crystal & symmetry & case & theory & result \\
\hline
BiS2 & C2/m & - & strained cells' levels (r2SCAN, without spin-orbit coupling) & hole deformation potential 1.7 eV \\
orthorhombic YCuSn2 & Cmcm, orthorhombic & - & DFT (r2SCAN) & calculated density 7.11 g cm⁻³; energy above the lowest-energy combination of other phases 116 meV atom⁻¹; atomisation energy per atom 4.03 eV per atom; Fermi-level density of states 0.31 per eV per atom \\
rhombohedral Zn3BeSe4 & R3m, rhombohedral & - & DFT (r2SCAN) & κL along the highest-κ direction at 300 K (r2SCAN, BTE) 16.24 W/(m·K); lattice thermal conductivity enhancement on isotopic purification at 300 K (r2SCAN) 5.0 % \\
tetragonal CaTe3O8 & P4_2/m, tetragonal & - & r2SCAN+rVV10 & net magnetic moment μ 0.00 μB/atom \\
triclinic Na3Mn2Cl8 & P-1, triclinic & - & r2SCAN+U+rVV10 & calculated density 2.58 g cm⁻³; energy above the lowest-energy combination of other phases 16 meV atom⁻¹; Fermi-level density of states 0.34 per eV per atom \\
Sc3CO2 & Immm & - & DFT (r2SCAN) & electron–phonon coupling constant times mean square phonon energy in r2SCAN 682 meV²; ω_log 44.2 meV \\
monoclinic Ga2S3 & Cc & - & PBEsol, with HSE06's band energies & acoustic-phonon resistivity share ρac/ρ for electrons (nearest 5%) 5 %; electron transport relaxation time τe 27 fs; electron mobility along the highest-mobility axis (full matrix elements) 180 cm²/(V s); absolute value of the Seebeck coefficient S at n = 10¹⁸ cm⁻³ (n-type, same model) 300 uV/K; electron density-of-states effective mass (HSE06) 0.29 m0; μ(m*_DOS/m0)^(3/2) for electrons 24 cm²/(V s) \\
Pd2InAl & P4/mmm & (110) surface & DFT-PBEsol & surface formation energy 1.20 J m-2 \\
AgZnInTe3 & Cc & - & r2SCAN+rVV10 & average volume per atom 31.6 Å3/atom \\
monoclinic barium tellurate & P2_1/c, monoclinic & - & DFT (r2SCAN) & BTE-calculated LTC along the a axis at 300 K using r2SCAN 1.84 W/(m·K); lattice thermal conductivity along the b axis at 300 K (BTE, r2SCAN) 2.68 W/(m·K); lattice thermal conductivity along the c axis at 300 K (BTE, r2SCAN) 1.89 W/(m·K); thermal-conductivity-weighted median phonon mean free path at 300 K from r2SCAN BTE calculations 18.0 nm; average lattice thermal conductivity κL at 300 K without isotope scattering (Boltzmann transport equation, r2SCAN) 2.13 W/(m·K); Γ_4ph/Γ_total of heat-carrying phonons at 300 K (r2SCAN, BTE) 8.9 % \\
hexagonal LaNiP & P6_3/mmc, hexagonal & - & r2SCAN, quasi-harmonic to first order & αV/3 at 300 K (r2SCAN) 10.3 ppm/°C; average linear thermal expansion coefficient from 300 to 1000 K calculated with r2SCAN 11.0 ppm/°C; average Grüneisen parameter at 300 K (r2SCAN) 1.654; isochoric temperature derivative of pressure at 300 K from r2SCAN 3.38 MPa/K \\
trigonal Sc3Sb2S & P-3m1, trigonal & - & DFT (r2SCAN) & formation energy from the elements -1.40 eV per atom \\